Computed values

CoPt9Sn2 (P4/mmm) / r2SCAN meta-GGA / closest Co–Pt contact distance: 2.73 Å / minimum Pt–Pt interatomic distance: 2.73 Å / closest Pt–Sn contact distance: 2.81 Å